DFT results

formula  space group  case  functional  remark  surface energy per unit area [J m⁻²]
russellite bismuth tungstate  -  (120) slab  r2SCAN meta-GGA  perhaps lowered by a distortion  0.68
zinc gallate  R-3  (10-11) slab  r2SCAN meta-GGA  -  1.30
Al6TeO12  P-31c  (11-21) slab  r2SCAN meta-GGA  -  1.82
zinc gallium telluride (Zn4Ga2Te5)  I41/amd  (102) slab  r2SCAN+rVV10  -  0.55
manganese thiogallate  I-4  (110) slab  r2SCAN meta-GGA  may be polar  0.69
Li3Mn3Sn2 intermetallic  Pn-3m  (100) slab  r2SCAN meta-GGA  -  1.03
Co2Al9 intermetallic  P21/c  (11-1) slab, non-spin-polarized  r2SCAN meta-GGA  -  1.48
actinium antimonide (AcSb)  Fm-3m  (100) slab  r2SCAN+rVV10  -  0.64
lithium magnesium hafnium nitride (Li3MgHf12N16)  C2/m  (001) slab  r2SCAN meta-GGA  -  1.53
thallium lanthanum tin selenide (TlLaSn3Se5)  R3m  (11-20) slab  r2SCAN meta-GGA  -  0.40
Ni4SiB  P4/nbm  (221) slab, non-spin-polarized  r2SCAN meta-GGA  -  2.26
cobalt titanium nitride (CoTi6N4)  Cmcm  (130) slab  r2SCAN meta-GGA  -  1.87
indium tin chloride (InSn2Cl5)  I4/mcm  (101) slab  r2SCAN+rVV10  -  0.22
copper germanide (Cu7Ge2)  P-62m  (30-32) slab  r2SCAN meta-GGA  -  1.01
Ni2Be3Si  P-3m1  (01-12) surface, no spin  DFT (PBEsol)  -  1.89
Hg3Te2I2  I213  (301) slab  r2SCAN+rVV10  -  0.30